{"compound": "reaction Ru(CH2CHCH2)2(cod)* + H* → Ru(CH2CHCH2)(cod)* + CH3CHCH2* on Ru(0001)", "system": "cod: 1,5-cyclooctadiene", "method": "harmonic transition-state theory on optB88-vdW//rev-vdW-DF2", "remark": "the same calculation in rev-vdW-DF2 missed its lab check on barriers", "base-10 logarithm of the per-site forward rate constant in s⁻¹ at 200 °C and unit coverages": 1.3, "base-10 logarithm of the per-site forward rate constant in s⁻¹ at 300 °C and unit coverages": 3.6, "base-10 logarithm of the per-site forward rate constant in s⁻¹ at 400 °C and unit coverages": 5.1, "log₁₀(k_−1/s⁻¹), reverse step, per site with θ = 1 for each reacting adsorbate, T = 300 °C": -13.3}
{"compound": "*MoO2Cl2 + *Si → *MoO2Cl + *SiCl on Mo(111)", "method": "harmonic transition-state theory on rev-vdW-DF2", "remark": "this method missed its lab check on barriers", "base-10 logarithm of the per-site forward rate constant in s⁻¹ at 200 °C and unit coverages": 6.9, "base-10 logarithm of the per-site forward rate constant in s⁻¹ at 300 °C and unit coverages": 8.2, "base-10 logarithm of the per-site forward rate constant in s⁻¹ at 400 °C and unit coverages": 9.2}
{"compound": "Langmuir–Hinshelwood reaction between C6H6* and O* giving cyclo[CCHCHCHCHCH]* and OH* on Rh(211)", "method": "harmonic transition-state theory on r2SCAN+rVV10//rev-vdW-DF2", "remark": "the same calculation in rev-vdW-DF2 missed its lab check on barriers; the slab's lower magnetic state isn't used", "base-10 logarithm of the per-site forward rate constant in s⁻¹ at 200 °C and unit coverages": 1.1, "base-10 logarithm of the per-site forward rate constant in s⁻¹ at 300 °C and unit coverages": 3.2, "base-10 logarithm of the per-site forward rate constant in s⁻¹ at 400 °C and unit coverages": 4.7, "log₁₀(k_−1/s⁻¹), reverse step, per site with θ = 1 for each reacting adsorbate, T = 300 °C": 1.7}
{"compound": "the reaction CHNH* → CNH* + H* on Si-terminated tetragonal MoSi2(112)", "method": "harmonic transition-state theory on optB88-vdW//rev-vdW-DF2", "remark": "the same calculation in rev-vdW-DF2 missed its lab check on barriers", "log10 of the forward rate constant in s⁻¹ at 200 °C": 2.4, "log10 of the forward rate constant in s⁻¹ at 300 °C": 4.3, "log10 of the forward rate constant in s⁻¹ at 400 °C": 5.6, "log₁₀(k_−1/s⁻¹), reverse step, per site with θ = 1 for each reacting adsorbate, T = 300 °C": 3.0}
{"compound": "surface reaction CH2NH_ads → CH2_ads + NH_ads over Cu(111)", "method": "harmonic transition-state theory on r2SCAN+rVV10//rev-vdW-DF2", "remark": "the same calculation in rev-vdW-DF2 missed its lab check on barriers", "log10 of the forward rate constant in s⁻¹ at 200 °C": -1.0, "log10 of the forward rate constant in s⁻¹ at 300 °C": 1.1, "log10 of the forward rate constant in s⁻¹ at 400 °C": 2.7, "log₁₀(k_−1/s⁻¹), reverse step, per site with θ = 1 for each reacting adsorbate, T = 300 °C": 5.4, "log10 of the reactive sticking coefficient at 300 °C": -7.3}
{"compound": "the reaction CH3CO* → CH3* + CO* on Co(0001)", "method": "harmonic transition-state theory on rev-vdW-DF2", "remark": "this method missed its lab check on barriers", "log10 of the forward rate constant in s⁻¹ at 200 °C": 5.0, "log10 of the forward rate constant in s⁻¹ at 300 °C": 6.5, "log10 of the forward rate constant in s⁻¹ at 400 °C": 7.6, "log₁₀(k_−1/s⁻¹), reverse step, per site with θ = 1 for each reacting adsorbate, T = 300 °C": 0.0}
{"compound": "reaction AlH3(N(CH3)3)* → AlH3* + N(CH3)3* on Ir(111) precovered with 11.6 F per nm²", "system": "1.03 nm² surface supercell", "method": "harmonic transition-state theory on optB88-vdW//rev-vdW-DF2", "remark": "the same calculation in rev-vdW-DF2 missed its lab check on clean surfaces' barriers; it may split as it lands; only an estimate, as no saddle converged; may be too fast, as any rise to the separated fragments isn't counted", "log10 of the forward rate constant in s⁻¹ at 200 °C": -16.5, "log10 of the forward rate constant in s⁻¹ at 300 °C": -11.1, "log10 of the forward rate constant in s⁻¹ at 400 °C": -7.4}
{"compound": "SiF2I* → SiFI* + F* on C49 TiSi2(021) (Si-terminated, a < c < b setting)", "method": "harmonic transition-state theory on r2SCAN+rVV10//rev-vdW-DF2", "remark": "the same calculation in rev-vdW-DF2 missed its lab check on barriers; a pose with a barely broken bond is lower", "log10 of the forward rate constant in s⁻¹ at 200 °C": 4.3, "log10 of the forward rate constant in s⁻¹ at 300 °C": 5.8, "log10 of the forward rate constant in s⁻¹ at 400 °C": 6.8}